formula & symmetry & system & method & remark & result \\
\hline
In₂Al₂N₃As & Pm, No. 6 & -3% (001) biaxial strain, out-of-plane dimension fixed & DFT (PBEsol) & without LO-TO splitting & top zone-centre optical mode 691 cm⁻¹ \\
TaPt₂Se₅Te & Cm, No. 8 & - & BEEF-vdW & - & theoretical energy gap 0.00 eV \\